First-principles data

Formula & Space group & System & Functional & Theoretical minimum direct band gap [eV] & observed \\
\hline
B5P3As2 & Imm2 & - & LDA & 1.262 & - \\
HfSi2GeO8 & P-1 & - & GW (G0W0 from PBE) & 4.974 & - \\
GeSn2N4 & P2_1/m & - & LDA & 0.565 & - \\
ordered WS1.5Se0.5 & - & 2D sheet, ε_biax = +2% in plane & PBE0@PBE & 2.650 & - \\
GeSi5C6 & P3m1 & (0001)-plane biaxial strain: -4.5%, cell clamped out of plane & HSE06@PBE & 4.062 & - \\
HfSi3C4 & P3m1 & pressure: 3 GPa & HSE06 & 1.598 & - \\
wurtzite BeSe & P6_3mc & (0001)-plane biaxial strain: +3%, cell clamped out of plane & GW (G0W0 from PBE) & 4.926 & unstrained BeSe (zincblende, F-43m): smallest direct gap = 5.5 eV (direct gap at zone centre) \\
ordered ZnSn0.5Ge0.5O3 & R3 & under uniaxial strain of +2% in the [0001] direction, other dimensions fixed & LDA & 1.986 & - \\
K2SeBr6 & Fm-3m & (001)-plane biaxial strain: +2.25%, cell clamped out of plane & HSE06@PBE & 3.026 & - \\
La2YAl3O9 & Cmmm & pressure: 3 GPa & PBE & 3.533 & - \\
InAlO3 & R32 & biaxial ε∥ = -0.5%, (0001) plane & HSE06@PBE & 4.611 & - \\
Sn3SiO8 & P2/m & - & r2SCAN & 2.215 & - \\